Computed values

At the DFT-r2SCAN level, Ag on Zr's site in amorphous Ru50Zr50 (mean over sites) (remark: a learned potential made the glass) shows a Bader charge of Ag of -0.43 e, a Bader volume of Ag of 19.0 Å³, a magnetic moment of Ag of 0 μB and a distance from Ag to its nearest atom of 2.78 Å.
According to DFT-r2SCAN, an Ag atom dissolved interstitially in amorphous AlN (q = 0, cell-to-cell mean) (remark: a learned potential made the glass; charge or spin leaves the guest in some cells) has a Bader charge of Ag (at the start of migration) of -0.08 e, a net spin moment (at the start of migration) of 1 μB, a distance from Ag to its nearest atom (at the start of migration) of 2.27 Å and a strain energy of the glass (at the start of migration) of 1.12 eV.